Within DFT-LDA, ZrGe₂SiO₈ (C2/m, #12) (remark: doubtful) is found to have a directionally averaged hole effective mass (harmonic mean) of 1.542 m0.
Within r2SCAN meta-GGA, InGa₄BN₆ (P3m1, #156) (remark: doubtful: it includes the strain energy of another functional's geometry) is found to have a heat of formation of -0.36 eV atom⁻¹.